| crystal | symmetry | system | theory | result |
|---|---|---|---|---|
| MnFeSb | P-62m | on the lattice of MnFeAs | AM05 | net magnetization 1.40 μ_B/atom |
| rhombohedral AlIn3P3Sb | No. 160 | - | MACE-MPA-0 (machine-learned potential) | bulk elastic modulus 64 GPa |